Computed values

| Compound | Space group | System | Functional | Remark | Result |
|---|---|---|---|---|---|
| diamond cubic silicon | - | point defect F<sub>i</sub>, charge state -1 | DFT-r2SCAN | such values missed their lab check; one k-point can split like atoms by about 0.3 eV; the frozen core may make Si's shifts 10 to 20% too large | initial-state chemical shift of the Si 2p binding energy with respect to the defect-free host, averaged over 4 atoms located 2.3 Å from the center of the defect -0.33 eV; initial-state chemical shift of the Si 2p binding energy with respect to the defect-free host, averaged over 6 atoms located 2.8 Å from the center of the defect -0.43 eV; initial-state chemical shift of the Si 2p binding energy with respect to the defect-free host, averaged over 5 atoms located 4.5 Å from the center of the defect -0.27 eV; initial-state chemical shift of the Si 2p binding energy with respect to the defect-free host, averaged over 4 atoms located 4.7 Å from the center of the defect -0.44 eV |
| alpha-quartz silica | No. 154 | nearest-neighbor P<sub>Si</sub>–V<sub>O</sub> pair, charge state -1 | DFT-r2SCAN | such values missed their lab check; the frozen core may make Si's shifts 10 to 20% too large | initial-state shift in Si 2p core-electron binding energy (ΔCEBE) from its perfect-crystal value, for a single atom 1.8 Å from the defect center -1.06 eV; initial-state shift in Si 2p core-electron binding energy (ΔCEBE) from its perfect-crystal value, for a single atom 3.1 Å from the defect center -0.63 eV; initial-state shift in Si 2p core-electron binding energy (ΔCEBE) from its perfect-crystal value, for a single atom 3.2 Å from the defect center -0.51 eV; initial-state shift in Si 2p core-electron binding energy (ΔCEBE) from its perfect-crystal value, for a single atom 3.5 Å from the defect center -1.18 eV; initial-state shift in Si 2p core-electron binding energy (ΔCEBE) from its perfect-crystal value, for a single atom 4.4 Å from the defect center -1.01 eV |